Ca2MnV2O8 [C2/m] by PBEsol → incompressibility 138 GPa
monoclinic Hf2ZrPt2Se10 [Cm] by PET-MAD-S 1.6+D3(BJ) (machine-learned potential) → incompressibility 28 GPa